With r²SCAN, we obtain for hcp Ru (11-22)[1-100] symmetric tilt grain boundary containing Mn (substituting for Ru 1.2 Å from the boundary plane, one solute atom per 0.95 nm²) (remark: this method missed its lab check) an E_seg relative to a substitutional site in bulk Ru (negative if bound) of -0.11 eV.